According to HSE06, boron on the nitrogen site paired with carbon on the nitrogen site in h-boron nitride (space group P63/mmc, hexagonal) (at the measured lattice, charge 0, spin 1/2, about C1 symmetry, nucleus: B with 1 N at 1.38 Å, 1 C at 1.50 Å and 1 B at 1.59 Å, 1.59 Å from the atom with the most spin) has a quadrupole coupling eQVzz/h of ¹¹B of -3.30 MHz, a field-gradient asymmetry η of 0.70, a net spin on the atom (in its Voronoi cell) of 0.118 electrons, a net s spin on the atom (in its PAW sphere) of 0.006 electrons and a net p spin on the atom (in its PAW sphere) of 0.066 electrons.